Simulation summary

tungstenite (S₂W) (P6₃/mmc), C substitutional on S
functional: DD-RSH-CAM
nearest-neighbour distance d_NN of C (neighbour: W), charge 0: 2.00 Å
magnitude of the C displacement from its lattice site for defect charge 0: 0.59 Å
nearest-neighbour distance d_NN of C (neighbour: W), charge -1: 2.04 Å
magnitude of the C displacement from its lattice site for defect charge -1: 0.51 Å

2H-Se₂W, C substitutional on Se
functional: DD-RSH-CAM
nearest-neighbour distance d_NN of C (neighbour: W), charge 0: 2.01 Å
magnitude of the C displacement from its lattice site for defect charge 0: 0.81 Å
nearest-neighbour distance d_NN of C (neighbour: W), charge -1: 2.02 Å
magnitude of the C displacement from its lattice site for defect charge -1: 0.70 Å